Relaxed structures from a DFT study of these cases:
- N on O's site with added H near the interface of amorphous Al2O3 on β-Ga2O3(-201)
- N on O's site near the interface of amorphous Al2O3 on β-Ga2O3(-201)

They can include metastable forms and reference structures, such as a clean host or a free molecule. Learned potentials proposed many of the starting structures, and made any amorphous part.

A periodic cell (Al48Ga60NO161, charge +2, net moment 1 μB), relaxed in r2SCAN:
270
Lattice="10.5862 0 0 0.3246 10.5813 0 0 0 25.3893" pbc="T T T"
Al 0.462 9.939 0.038
Ga 3.632 6.649 0.218
Ga 5.947 8.59 0.249
Ga 9.88 2.253 0.342
Ga 7.857 0.153 0.456
Ga 1.669 4.23 0.459
O 3.359 4.847 0.813
O 5.423 6.878 0.773
O 7.6 9.079 1.022
O 4.791 9.957 1.035
O 0.967 2.663 1.082
O 0.378 5.509 1.071
O 9.606 0.472 1.178
O 3.866 1.904 1.243
O 6.155 4.006 1.167
O 8.367 6.126 1.154
O 6.67 1.431 1.278
O 8.711 3.384 1.31
O 2.588 7.702 1.277
O 10.477 8.496 1.306
O 1.856 10.431 1.307
Ga 4.316 3.771 2.108
Ga 6.44 5.851 2.053
Ga 2.059 1.598 2.247
Ga 8.686 8.019 2.204
Ga 3.175 9.266 2.205
Ga 1.024 7.182 2.254
Ga 5.073 0.804 2.449
Ga 7.251 2.886 2.525
Ga 9.357 4.95 2.472
Ga 10.833 10.106 2.646
O 4.921 5.302 3.141
O 7.096 7.362 3.127
O 2.74 3.209 3.151
O 3.324 0.365 3.286
O 5.489 2.52 3.346
O 9.879 6.714 3.257
O 7.653 4.629 3.352
O 2.066 6.02 3.408
O 4.295 8.172 3.382
O 1.489 8.829 3.406
O 9.243 9.448 3.442
O 0.625 1.071 3.485
O 10.504 3.907 3.519
O 6.459 10.236 3.487
O 8.339 1.75 3.58
Ga 3.768 6.494 3.972
Ga 5.979 8.525 4.036
Ga 1.635 4.356 4.071
Ga 7.785 0.097 4.17
Ga 10.01 2.256 4.167
Ga 9.752 6.873 5.147
Ga 3.198 0.513 5.166
Ga 5.372 2.645 5.22
Ga 7.556 4.765 5.224
Ga 1.385 8.945 5.263
O 4.906 0.944 5.705
O 7.083 3.068 5.732
O 9.271 5.187 5.709
O 0.858 7.261 5.72
O 3.082 9.413 5.726
O 2.058 1.714 5.944
O 4.213 3.845 5.93
O 1.482 4.48 5.925
O 6.403 5.968 5.928
O 3.663 6.605 5.861
O 8.6 8.058 5.929
O 5.861 8.706 5.899
O 7.681 0.26 5.998
O 9.869 2.39 6
O 10.789 10.165 5.952
Ga 4.847 5.385 6.941
Ga 0.51 1.125 6.98
Ga 8.107 2.023 7.018
Ga 2.671 3.251 6.972
Ga 10.286 4.136 7.001
Ga 1.895 6.228 6.963
Ga 7.052 7.49 6.962
Ga 4.099 8.351 6.953
Ga 9.239 9.58 6.981
Ga 6.259 10.483 6.992
O 2.528 7.775 7.946
O 9.334 0.756 7.976
O 6.55 1.454 8.014
O 0.917 2.893 7.991
O 8.72 3.565 8.023
O 3.104 5.018 7.979
O 0.345 5.657 7.996
O 5.282 7.121 7.972
O 7.466 9.229 7.988
O 4.715 9.891 7.974
O 1.552 0.047 8.194
O 3.721 2.181 8.186
O 5.894 4.321 8.189
O 8.095 6.423 8.197
O 10.284 8.511 8.199
Ga 3.238 0.503 8.766
Ga 5.387 2.657 8.783
Ga 7.568 4.776 8.801
Ga 9.783 6.846 8.8
Ga 1.389 8.952 8.778
Ga 9.244 0.866 9.827
Ga 5.185 7.242 9.845
Ga 0.795 3.035 9.858
Ga 2.991 5.144 9.855
Ga 7.365 9.354 9.857
O 0.35 1.33 10.392
O 2.5 3.46 10.397
O 4.684 5.576 10.431
O 6.874 7.676 10.421
O 9.071 9.769 10.4
O 3.134 0.633 10.623
O 5.29 2.779 10.642
O 10.241 4.249 10.626
O 1.839 6.336 10.649
O 4.012 8.428 10.604
O 1.272 9.083 10.633
O 6.183 10.544 10.602
N 8.078 2.082 10.664
O 7.469 4.906 10.665
O 9.675 6.98 10.663
Ga 1.373 0.27 11.63
Ga 6.465 1.511 11.628
Ga 4.648 9.965 11.607
Ga 3.537 2.411 11.655
Ga 8.681 3.683 11.655
Ga 5.706 4.528 11.72
Ga 0.278 5.761 11.673
Ga 7.896 6.629 11.713
Ga 2.47 7.861 11.65
Ga 10.1 8.723 11.666
O 2.002 1.8 12.649
O 10.724 10.275 12.636
O 4.749 1.173 12.701
O 4.132 3.95 12.672
O 6.332 6.071 12.716
O 8.541 8.166 12.673
O 2.9 9.607 12.666
O 7.527 0.449 12.844
O 9.716 2.579 12.842
O 6.921 3.326 12.757
O 9.124 5.403 12.779
O 0.701 7.525 12.774
O 5.679 8.917 12.846
O 1.302 4.68 12.857
O 3.468 6.844 12.948
Ga 9.232 0.894 13.338
Ga 0.831 2.998 13.38
Ga 7.373 9.346 13.398
Ga 2.973 5.148 13.451
Ga 5.164 7.27 13.464
Al 2.826 9.733 14.431
Al 4.689 1.226 14.494
Al 6.891 3.388 14.535
Al 9.153 5.482 14.602
Al 0.585 7.633 14.581
O 6.312 1.761 15.011
O 4.479 10.176 14.972
O 8.549 3.862 15.117
O 0.202 5.973 15.123
O 2.191 8.232 15.146
O 1.321 0.234 15.159
O 9.097 0.977 15.185
O 0.75 2.906 15.216
O 5.671 4.527 15.238
O 2.889 5.05 15.264
O 8.03 6.67 15.33
O 5.345 7.378 15.316
O 7.278 9.493 15.252
O 3.551 2.315 15.355
O 10.013 8.745 15.391
Al 6.441 6.074 15.924
Al 1.89 1.721 15.981
Al 7.353 0.658 16.054
Al 4.076 3.905 16.096
Al 9.669 2.723 16.215
Al 5.591 9.049 16.161
Al 10.529 10.343 16.151
Al 1.38 5.165 16.436
Al 8.485 8.278 16.408
Al 2.373 8.305 16.937
O 5.73 0.125 17.139
O 0.113 1.362 17.125
O 7.982 2.193 17.127
O 10.509 4.17 17.189
O 8.757 10.17 17.22
O 6.762 8.072 17.341
O 3.975 9.061 17.263
O 2.682 4.188 17.433
O 6.926 5.253 17.41
O 1.536 6.788 17.356
O 2.633 1.048 17.54
O 1.063 9.436 17.464
O 5.119 3.486 17.713
O 9.32 7.198 17.714
Al 4.125 0.156 17.903
Al 6.996 3.42 18.096
Al 1.114 0.426 18.242
Al 8.201 5.964 18.372
Al 7.698 0.527 18.68
Al 3.829 4.146 18.728
Al 0.338 7.45 18.666
Al 10.229 4.136 18.913
O 8.475 4.271 18.988
Al 6.609 8.281 19.104
O 6.655 1.929 19.236
O 10.708 5.778 19.563
O 4.35 0.479 19.666
O 4.171 5.59 19.678
O 7.463 6.822 19.741
O 2.063 7.932 19.657
O 4.903 8.363 19.719
O 7.539 9.654 19.694
O 9.11 0.764 19.844
O 1.047 0.209 19.928
O 0.455 2.914 19.891
O 10.247 8.632 19.915
O 3.491 2.982 20.025
Al 3.581 7.198 20.112
Al 5.188 2.119 20.271
Al 1.942 3.117 20.829
Al 4.371 9.74 20.778
Al 10.562 1.339 20.948
Al 1.184 9.106 20.875
Al 8.991 9.57 20.902
O 5.829 3.783 20.983
Al 0.317 5.838 21.307
Al 5.02 5.347 21.364
Al 7.959 6.508 21.412
O 1.669 4.693 21.693
O 9.222 5.26 21.842
O 4.062 6.894 21.808
O 2.867 9.47 21.754
O 1.566 1.845 21.95
O 10.56 10.273 21.9
O 5.37 1.549 21.969
O 0.85 7.363 22.004
O 8.595 8.054 21.966
O 6.39 6.292 22.142
O 5.495 9.372 22.083
O 9.468 2.225 22.21
O 7.806 0.024 22.255
Al 6.145 0.129 22.653
Al 5.645 3.184 22.746
O 4.31 4.427 22.822
Al 5.433 7.701 22.841
Al 8.889 3.761 22.895
Al 9.24 0.658 23.222
Al 2.65 4.77 23.197
O 7.198 3.701 23.534
Al 3.066 9.415 23.551
Al 1.725 1.73 23.681
Al 0.941 7.377 23.743
Al 8.597 8.302 23.722
O 6.848 8.134 24.018
O 3.028 0.533 24.099
O 2.068 3.405 24.16
O 2.167 6.148 24.215
O 4.23 8.177 24.195
O 0.227 1.032 24.342
O 9.824 7.042 24.25
O 1.492 8.96 24.251
O 5.893 0.16 24.415
O 5.32 2.341 24.446
O 9.773 4.149 24.389
O 9.391 9.743 24.395
O 8.277 1.654 24.664
Al 4.402 0.91 25.211
Al 6.925 2.886 25.234
Al 9.569 5.645 25.301

A periodic cell (Al48Ga60NO161, charge +3), relaxed in r2SCAN:
270
Lattice="10.5862 0 0 0.3246 10.5813 0 0 0 25.3893" pbc="T T T"
Al 0.465 9.926 0.017
Ga 5.978 8.665 0.121
Ga 3.689 6.653 0.187
Ga 9.901 2.25 0.331
Ga 7.843 0.126 0.403
Ga 1.692 4.239 0.408
O 3.379 4.853 0.821
O 5.45 6.931 0.805
O 1.002 2.683 1.105
O 6.234 4.006 1.127
O 0.397 5.509 1.076
O 7.598 9.073 1.06
O 4.764 9.922 1.103
O 9.599 0.463 1.186
O 3.884 1.897 1.214
O 8.393 6.128 1.165
O 6.667 1.404 1.261
O 2.627 7.668 1.282
O 10.496 8.476 1.306
O 1.857 10.42 1.311
O 8.869 3.372 1.437
Ga 4.353 3.747 2.028
Ga 6.478 5.868 2.003
Ga 3.218 9.255 2.143
Ga 2.098 1.59 2.209
Ga 1.049 7.162 2.21
Ga 8.704 8.004 2.165
Ga 5.088 0.745 2.352
Ga 7.307 2.884 2.419
Ga 9.411 4.939 2.465
Ga 10.865 10.097 2.612
O 4.964 5.262 3.148
O 5.522 2.512 3.243
O 2.82 3.18 3.21
O 7.142 7.336 3.177
O 3.335 0.376 3.282
O 7.679 4.623 3.345
O 9.908 6.697 3.262
O 2.078 6.024 3.431
O 4.291 8.182 3.436
O 1.517 8.812 3.385
O 0.649 1.062 3.498
O 9.29 9.413 3.457
O 6.444 10.259 3.533
O 8.311 1.779 3.626
O 10.531 3.941 3.605
Ga 3.799 6.478 3.909
Ga 1.68 4.342 4.042
Ga 6 8.52 3.99
Ga 7.818 0.077 4.086
Ga 10.019 2.26 4.104
Ga 5.41 2.619 5.023
Ga 3.196 0.527 5.116
Ga 9.771 6.859 5.114
Ga 7.55 4.792 5.17
Ga 1.424 8.919 5.206
O 4.886 0.996 5.73
O 7.039 3.112 5.771
O 9.245 5.202 5.766
O 0.855 7.27 5.753
O 3.084 9.448 5.763
O 7.733 0.216 5.941
O 1.542 4.48 5.934
O 3.678 6.567 5.856
O 5.878 8.712 5.906
O 2.081 1.716 5.977
O 9.881 2.397 5.984
O 6.424 5.97 5.977
O 8.631 8.02 5.975
O 10.845 10.129 5.956
O 4.407 3.667 6.207
Ga 0.544 1.089 6.925
Ga 8.161 1.98 6.895
Ga 1.908 6.229 6.942
Ga 4.108 8.391 6.947
Ga 9.277 9.553 6.928
Ga 6.29 10.425 6.893
Ga 2.595 3.254 7.018
Ga 10.27 4.143 6.99
Ga 4.855 5.482 6.97
Ga 7.079 7.495 6.974
O 6.553 1.445 7.839
Ga 5.319 2.748 7.782
O 9.37 0.735 7.908
O 0.885 2.912 8.007
O 3.11 5.033 8.004
O 0.349 5.654 8.005
O 5.284 7.165 7.99
O 2.555 7.773 7.954
O 7.473 9.262 8.013
O 4.749 9.922 8.008
O 8.698 3.519 8.08
O 10.284 8.548 8.248
O 1.565 0.081 8.254
O 3.663 2.24 8.308
O 5.852 4.397 8.303
O 8.08 6.436 8.265
Ga 3.273 0.524 8.809
Ga 7.559 4.776 8.817
Ga 9.792 6.862 8.786
Ga 1.42 8.954 8.759
Ga 9.417 0.796 9.715
Ga 5.177 7.302 9.844
Ga 0.792 3.099 9.854
Ga 3.016 5.166 9.864
Ga 7.303 9.48 9.865
O 7.06 2.059 10.22
O 0.381 1.391 10.428
N 8.26 2.297 10.382
O 2.504 3.482 10.429
O 6.845 7.784 10.449
O 9.012 9.888 10.443
O 4.707 5.618 10.458
O 10.241 4.312 10.63
O 3.978 8.463 10.61
O 1.248 9.111 10.631
O 3.129 0.696 10.692
O 7.429 4.941 10.713
O 1.851 6.358 10.654
O 9.666 7.029 10.664
O 5.816 0.061 10.774
Ga 1.338 0.26 11.656
Ga 8.719 3.826 11.722
Ga 0.295 5.827 11.691
Ga 7.9 6.726 11.692
Ga 2.44 7.877 11.679
Ga 10.086 8.755 11.661
Ga 4.578 9.947 11.661
Ga 3.301 2.419 11.789
Ga 5.721 4.738 11.818
Ga 6.305 1.445 12.095
O 4.14 3.963 12.543
O 10.707 10.281 12.639
O 1.858 1.799 12.732
O 6.823 3.258 12.689
O 8.552 8.205 12.681
O 2.86 9.612 12.687
O 7.587 0.413 12.849
O 4.598 1.275 12.805
O 9.655 2.578 12.791
O 1.312 4.673 12.824
O 9.105 5.453 12.771
O 6.363 6.176 12.784
O 0.693 7.543 12.789
O 3.488 6.836 12.925
O 5.68 8.957 12.871
Ga 9.271 0.894 13.417
Ga 0.727 3.06 13.444
Ga 2.964 5.161 13.462
Ga 5.127 7.344 13.545
Ga 7.384 9.322 13.489
Al 2.728 9.755 14.475
Al 6.853 3.396 14.583
Al 9.094 5.548 14.618
Al 0.531 7.668 14.637
Al 4.598 1.21 14.674
O 6.271 1.748 14.927
O 4.393 10.14 14.936
O 8.518 3.908 15.004
O 1.236 0.288 15.148
O 10.742 5.989 15.098
O 9.056 1.006 15.213
O 0.672 2.959 15.246
O 5.627 4.553 15.19
O 2.129 8.255 15.186
O 2.853 5.056 15.252
O 7.961 6.721 15.315
O 7.229 9.514 15.293
O 3.458 2.343 15.392
O 5.281 7.393 15.368
O 9.938 8.786 15.411
Al 6.399 6.093 15.951
Al 1.777 1.745 16.057
Al 4.013 3.926 16.136
Al 7.255 0.716 16.155
Al 9.587 2.778 16.238
Al 5.509 9.073 16.219
Al 10.456 10.378 16.217
Al 1.31 5.179 16.468
Al 8.418 8.317 16.472
O 5.547 0.208 16.997
O 7.887 2.35 16.971
Al 2.297 8.336 17.022
O 0.061 1.418 17.143
O 10.421 4.21 17.194
O 1.444 6.803 17.333
O 3.908 9.082 17.28
O 8.666 10.255 17.269
O 2.612 4.207 17.433
O 6.913 5.259 17.397
O 6.709 8.125 17.368
O 0.995 9.502 17.459
O 2.548 1.066 17.568
O 5.058 3.534 17.659
O 9.27 7.2 17.71
Al 4.034 0.173 17.942
Al 6.937 3.416 18.106
Al 1.021 0.463 18.326
Al 8.197 5.929 18.386
Al 3.777 4.123 18.739
Al 0.289 7.404 18.712
Al 7.767 0.499 18.895
Al 10.186 4.087 18.939
O 8.43 4.231 18.992
O 6.609 1.89 19.139
Al 6.596 8.249 19.155
O 10.664 5.735 19.559
O 2.079 7.898 19.591
O 4.354 0.437 19.673
O 4.152 5.566 19.66
O 7.46 6.785 19.737
O 4.893 8.332 19.724
O 7.519 9.607 19.75
O 0.454 2.846 19.843
O 9.144 0.669 19.907
O 10.278 8.573 19.933
O 1.159 0.153 19.978
O 3.468 2.923 19.989
Al 3.576 7.172 20.131
Al 5.198 2.054 20.271
Al 1.924 3.051 20.816
Al 4.395 9.706 20.807
Al 10.526 1.253 20.929
O 5.801 3.709 20.935
Al 1.217 9.084 20.86
Al 9.049 9.573 20.903
Al 5.017 5.289 21.33
Al 0.313 5.806 21.31
Al 7.974 6.47 21.411
O 1.65 4.642 21.659
O 9.235 5.219 21.843
O 4.067 6.843 21.811
O 2.899 9.396 21.767
O 8.637 8.007 21.937
O 10.592 10.215 21.942
O 5.399 1.459 21.963
O 1.561 1.806 21.951
O 0.906 7.311 21.993
O 6.392 6.22 22.084
O 5.523 9.301 22.099
O 9.495 2.19 22.242
O 8.138 10.528 22.332
Al 6.151 0.051 22.745
Al 5.604 3.123 22.735
O 4.283 4.385 22.747
Al 5.473 7.62 22.83
Al 8.895 3.718 22.893
Al 9.252 0.634 23.221
Al 2.644 4.742 23.152
O 7.191 3.686 23.463
Al 3.098 9.383 23.554
Al 1.737 1.7 23.67
Al 0.975 7.352 23.728
Al 8.619 8.274 23.682
O 6.912 7.944 24.001
O 3.049 0.507 24.089
O 2.063 3.387 24.142
O 2.177 6.1 24.22
O 9.864 7.027 24.24
O 4.259 8.125 24.2
O 1.523 8.931 24.266
O 0.239 1.016 24.368
O 5.265 2.411 24.388
O 9.752 4.121 24.419
O 9.402 9.716 24.419
O 6.195 10.486 24.505
O 8.264 1.669 24.682
Al 4.481 0.968 25.105
Al 6.82 2.868 25.097
Al 9.581 5.643 25.288

A periodic cell (Al48Ga60NO161, charge +3), relaxed in r2SCAN:
270
Lattice="10.5862 0 0 0.3246 10.5813 0 0 0 25.3893" pbc="T T T"
Al 0.456 9.942 0.037
Ga 5.953 8.694 0.135
Ga 3.668 6.668 0.214
Ga 7.825 0.155 0.437
Ga 9.875 2.261 0.354
Ga 1.686 4.238 0.458
O 3.378 4.864 0.808
O 5.444 6.948 0.775
O 7.603 9.074 1.024
O 0.982 2.669 1.083
O 0.396 5.52 1.072
O 4.755 9.966 1.1
O 9.587 0.475 1.177
O 3.877 1.921 1.242
O 6.202 4.026 1.156
O 8.383 6.14 1.164
O 6.65 1.444 1.264
O 2.603 7.706 1.277
O 10.483 8.498 1.306
O 1.843 10.438 1.314
O 8.806 3.395 1.405
Ga 6.463 5.887 2.012
Ga 4.337 3.769 2.084
Ga 2.073 1.61 2.242
Ga 1.036 7.192 2.249
Ga 8.693 8.028 2.192
Ga 3.204 9.285 2.177
Ga 5.065 0.804 2.429
Ga 7.267 2.906 2.49
Ga 9.38 4.956 2.485
Ga 10.841 10.121 2.639
O 4.935 5.324 3.114
O 7.112 7.371 3.143
O 2.758 3.226 3.154
O 3.318 0.394 3.304
O 5.503 2.537 3.337
O 9.891 6.721 3.265
O 7.662 4.645 3.359
O 2.073 6.038 3.422
O 4.286 8.195 3.412
O 1.491 8.837 3.403
O 9.252 9.457 3.45
O 0.625 1.087 3.49
O 6.454 10.261 3.505
O 8.324 1.775 3.603
O 10.519 3.938 3.572
Ga 3.781 6.506 3.959
Ga 5.983 8.543 4.018
Ga 1.658 4.367 4.074
Ga 7.79 0.11 4.158
Ga 10.007 2.275 4.155
Ga 9.761 6.873 5.141
Ga 3.208 0.523 5.165
Ga 5.38 2.655 5.196
Ga 7.56 4.772 5.209
Ga 1.394 8.949 5.246
O 4.91 0.966 5.735
O 9.263 5.199 5.748
O 0.857 7.275 5.741
O 7.078 3.085 5.765
O 3.078 9.433 5.751
O 4.222 3.849 5.93
O 1.492 4.49 5.937
O 6.409 5.972 5.932
O 3.668 6.612 5.862
O 8.611 8.058 5.938
O 5.868 8.717 5.899
O 7.685 0.268 6.002
O 2.067 1.721 5.957
O 9.869 2.4 6.006
O 10.8 10.166 5.962
Ga 4.849 5.394 6.927
Ga 4.106 8.354 6.943
Ga 0.519 1.129 6.97
Ga 8.118 2.021 7.002
Ga 2.681 3.259 6.968
Ga 10.303 4.139 6.995
Ga 1.904 6.233 6.959
Ga 7.055 7.495 6.95
Ga 9.246 9.58 6.97
Ga 6.266 10.475 6.98
O 9.34 0.759 7.973
O 0.918 2.897 7.996
O 3.11 5.022 7.981
O 0.353 5.656 8.012
O 5.287 7.128 7.969
O 2.539 7.775 7.959
O 7.471 9.236 7.988
O 4.727 9.894 7.985
O 6.577 1.456 8.056
O 8.724 3.55 8.066
O 1.547 0.062 8.215
O 3.721 2.192 8.199
O 5.887 4.336 8.195
O 8.091 6.435 8.206
O 10.28 8.525 8.218
Ga 3.245 0.506 8.76
Ga 5.387 2.67 8.773
Ga 7.561 4.789 8.791
Ga 9.786 6.851 8.794
Ga 1.397 8.954 8.771
Ga 9.262 0.85 9.809
Ga 2.987 5.152 9.846
Ga 5.177 7.25 9.832
Ga 7.356 9.362 9.849
Ga 0.793 3.046 9.852
O 0.343 1.34 10.401
O 2.498 3.467 10.403
O 4.678 5.585 10.431
O 6.867 7.684 10.422
O 9.062 9.779 10.408
O 3.135 0.64 10.623
O 5.306 2.788 10.639
O 10.236 4.25 10.638
O 4.008 8.434 10.604
O 1.266 9.086 10.633
O 6.184 10.556 10.613
N 8.087 2.083 10.66
O 7.46 4.901 10.66
O 1.836 6.34 10.651
O 9.667 6.984 10.663
Ga 1.374 0.263 11.627
Ga 2.469 7.864 11.65
Ga 4.641 9.966 11.608
Ga 6.435 1.524 11.65
Ga 3.524 2.409 11.656
Ga 8.672 3.725 11.674
Ga 5.695 4.539 11.711
Ga 0.279 5.773 11.675
Ga 7.891 6.646 11.709
Ga 10.102 8.72 11.666
O 1.99 1.798 12.646
O 10.723 10.274 12.636
O 4.74 1.18 12.707
O 6.919 3.32 12.745
O 4.128 3.95 12.665
O 6.33 6.072 12.71
O 8.537 8.176 12.672
O 2.891 9.606 12.663
O 7.534 0.463 12.826
O 9.694 2.563 12.816
O 9.112 5.407 12.776
O 0.691 7.523 12.776
O 5.679 8.919 12.838
O 1.294 4.677 12.854
O 3.464 6.843 12.945
Ga 9.239 0.877 13.366
Ga 0.822 2.996 13.373
Ga 7.367 9.352 13.401
Ga 2.965 5.149 13.45
Ga 5.158 7.274 13.464
Al 2.804 9.727 14.43
Al 4.672 1.217 14.508
Al 6.885 3.383 14.535
Al 9.144 5.486 14.604
Al 0.57 7.636 14.587
O 6.303 1.757 14.996
O 4.461 10.16 14.951
O 8.547 3.86 15.09
O 0.194 5.972 15.119
O 2.174 8.23 15.148
O 1.301 0.229 15.159
O 9.084 0.978 15.194
O 0.724 2.893 15.203
O 5.664 4.526 15.227
O 7.271 9.502 15.246
O 2.878 5.041 15.26
O 8.02 6.671 15.327
O 5.337 7.378 15.311
O 3.529 2.306 15.356
O 9.997 8.75 15.393
Al 6.43 6.076 15.923
Al 1.864 1.712 15.998
Al 7.318 0.665 16.09
Al 4.065 3.895 16.091
Al 9.651 2.722 16.216
Al 5.574 9.051 16.159
Al 10.507 10.343 16.171
Al 1.371 5.161 16.436
Al 8.472 8.286 16.414
Al 2.358 8.305 16.941
O 5.677 0.132 17.09
O 0.108 1.363 17.128
O 7.973 2.225 17.099
O 10.502 4.165 17.184
O 8.739 10.185 17.229
O 1.531 6.779 17.347
O 6.758 8.082 17.334
O 3.958 9.054 17.255
O 2.673 4.174 17.425
O 6.924 5.254 17.402
O 2.613 1.037 17.548
O 1.042 9.434 17.475
O 5.115 3.489 17.693
O 9.325 7.2 17.708
Al 4.103 0.143 17.91
Al 6.988 3.423 18.089
Al 1.094 0.424 18.271
Al 8.209 5.958 18.366
Al 3.818 4.119 18.73
Al 0.352 7.425 18.668
Al 7.769 0.521 18.755
Al 10.224 4.117 18.915
O 8.469 4.262 18.979
Al 6.613 8.277 19.105
O 6.634 1.915 19.202
O 10.697 5.768 19.558
O 2.06 7.909 19.647
O 4.355 0.451 19.665
O 4.168 5.571 19.661
O 7.48 6.822 19.725
O 4.904 8.349 19.703
O 7.535 9.646 19.702
O 9.121 0.715 19.884
O 0.453 2.886 19.873
O 10.258 8.62 19.924
O 1.1 0.176 19.956
O 3.475 2.948 20.013
Al 3.587 7.183 20.104
Al 5.178 2.062 20.288
Al 1.929 3.095 20.832
Al 4.407 9.716 20.797
Al 10.53 1.309 20.93
Al 1.217 9.098 20.901
Al 8.991 9.624 20.911
O 5.797 3.719 20.963
Al 5.016 5.315 21.337
Al 0.316 5.832 21.308
Al 7.971 6.507 21.399
O 1.656 4.681 21.68
O 9.228 5.258 21.841
O 4.072 6.877 21.794
O 2.898 9.449 21.767
O 8.623 8.058 21.938
O 10.566 10.255 21.918
O 5.365 1.484 21.984
O 1.543 1.833 21.958
O 0.866 7.367 21.99
O 6.393 6.248 22.08
O 5.54 9.321 22.081
O 9.47 2.221 22.222
O 7.795 0.016 22.305
Al 6.134 0.081 22.754
Al 5.591 3.138 22.775
O 4.281 4.41 22.756
Al 5.463 7.652 22.831
Al 8.872 3.759 22.901
Al 9.239 0.658 23.242
Al 2.642 4.767 23.183
O 7.177 3.699 23.49
Al 3.093 9.421 23.568
Al 1.73 1.726 23.694
Al 0.967 7.382 23.739
Al 8.622 8.277 23.711
O 6.905 7.97 23.993
O 3.045 0.54 24.104
O 2.053 3.413 24.155
O 2.187 6.152 24.201
O 9.858 7.032 24.239
O 4.258 8.169 24.188
O 1.51 8.966 24.255
O 0.221 1.036 24.352
O 5.264 2.411 24.418
O 9.742 4.142 24.407
O 9.397 9.731 24.399
O 6.189 10.506 24.505
O 8.252 1.672 24.674
Al 4.471 0.964 25.166
Al 6.819 2.88 25.164
Al 9.579 5.651 25.306
